DFT results

crystal  symmetry  case  theory  remark  highest-frequency Γ mode without LO–TO splitting [cm-1]
CdZnSiO4  P2/m  -  MACE-MPA-0 (machine-learned potential)  without LO-TO splitting  704
Ni4 Pb4 Y3  Immm, no. 71  -  DFT (PBEsol)  without LO-TO splitting  190
In1 Sr2 Te4 Y1  P2/m, no. 10  -  PET-OMat-S (machine-learned potential)  without LO-TO splitting  155
Mo1 V7  P4/mmm, no. 123  -  SevenNet-0 (machine-learned potential)  without LO-TO splitting  200
Co3Pd2  P-3m1  -  EAM (force field)  without LO-TO splitting  312
ordered Ga2Si1.5Ge0.5O7  R-3m, no. 166  -  MACE-MPA-0 (machine-learned potential)  without LO-TO splitting  1115
Ag8SbP2  C2/m  -  DFT (PBEsol)  without LO-TO splitting  309
Co3 Fe2 Mn2  Cm, no. 8  -  MACE-MPA-0 (machine-learned potential)  without LO-TO splitting  264
ordered Rb0.5K0.5Br0.5I0.5  P4/mmm, no. 123  +0.8% (110) biaxial strain  DFT (PBEsol)  without LO-TO splitting  115
As1 N2 Se1 Y4  P2/m, no. 10  -  DFT (PBEsol)  without LO-TO splitting  385
Fe2 Pd1 Pt1  Pmmm, no. 47  -  DFT (PBEsol)  without LO-TO splitting  244
Al4 Nb3  I4/mmm, no. 139  -  PET-OMAD-S (machine-learned potential)  without LO-TO splitting  317
Ba1 Pt1 S3  P6_3/mmc, no. 194  -  PET-OMat-S (machine-learned potential)  without LO-TO splitting  351
ordered Mg0.5Hg0.5S0.75Te0.25  R3m, no. 160  -  r2SCAN meta-GGA  without LO-TO splitting  371
C10H8Cl2F2N2Pt  P-1, no. 2  -  r²SCAN+D3(BJ)  without LO-TO splitting  3235
Pb7HgSe7Te  P3m1  -  PET-OMat-S (machine-learned potential)  without LO-TO splitting  149
Al6 Rh1 Ru5  Cmmm, no. 65  -  PET-OMat-S (machine-learned potential)  without LO-TO splitting  332
Ag3 Fr1 S2  P-3m1, no. 164  -  r2SCAN meta-GGA  without LO-TO splitting  352
RbIBr6  R-3m  -  PET-MAD-S 1.6 (machine-learned potential)  without LO-TO splitting  234
ordered Hg0.75Cd0.25S0.5Se0.5  R-3m, no. 166  -  MACE-MPA-0 (machine-learned potential)  without LO-TO splitting  212
Ba1 O6 Sr1 V1 Y1  I-4, no. 82  -  PET-OMAD-S (machine-learned potential)  without LO-TO splitting  768
Al2 In1 Zr1  P4/mmm, no. 123  -  DFT (PBEsol)  without LO-TO splitting  293
Ag1 S2 Sm1  R-3m, no. 166  -  DFT (PBEsol)  without LO-TO splitting  247
Ni2AgCu4  Imm2  -  PET-OMat-S (machine-learned potential)  without LO-TO splitting  254
Hf3Pt4Ge4  Immm  -  PET-OMat-S (machine-learned potential)  without LO-TO splitting  285
monoclinic CBr4  -  at a pressure of 8 GPa  PET-OMAD-S+D3(BJ) (machine-learned potential)  without LO-TO splitting  671
Ru6 W1  Immm, no. 71  -  PET-OMAD-S (machine-learned potential)  without LO-TO splitting  290
Mg1 Pb3 S4  P4/mmm, no. 123  -  PET-MAD-S 1.6 (machine-learned potential)  without LO-TO splitting  296
C3H12GaN  R3m, no. 160  at a pressure of 4 GPa  PET-MAD-S 1.6+D3(BJ) (machine-learned potential)  without LO-TO splitting  3126
Bi1 Cu2 In1 Ni2  P-6m2, no. 187  -  DFT (PBEsol)  without LO-TO splitting  202
As3 N3 Nb4 Ta2  Cm, no. 8  -  PET-OMAD-S (machine-learned potential)  without LO-TO splitting  493
Po1 Zr1  P6_3/mmc, no. 194  -  r2SCAN meta-GGA  without LO-TO splitting  178